First-principles data

Q: What does transition-state theory on rev-vdW-DF2//r²SCAN+rVV10 give for the reaction Mo(PhEt)2 → Mo(PhEt)* + PhEt (Mo(PhEt)2 = bis(ethylbenzene)molybdenum) on chlorine-functionalized SiO₂(101) in the α-cristobalite phase with 4.9 Cl per nm² (in-plane cell area 1.63 nm², pressure of the gas 10 Pa) (remark: this method missed its lab check on sticking probabilities; a higher saddle may lie on the way; a lower path may exist; an upper limit)?
A: The Arrhenius activation energy Ea with the adsorbed state as initial state, T = 250 °C is 2.59 eV, the lg(k/s⁻¹) for the reaction starting from the adsorbed state, 250 °C is -11.4 and the log10 γ (γ = reaction probability per collision) at 250 °C is -25.0.

Task: estimate the optB88-vdW//r²SCAN+rVV10 result for the reaction MoO2Cl2 → MoO2Cl2 (which only trades Cl with the surface, and is left with no bond to it) on half-monolayer Cl adsorbed in the fourfold hollows of Cu(100) (c(2×2) overlayer) (A = 1.01 nm² per cell) (remark: not checked against measurements; a product has no bond to the surface, and might desorb).
Answer: adsorbed-product state energy with respect to the isolated reactants -0.48 eV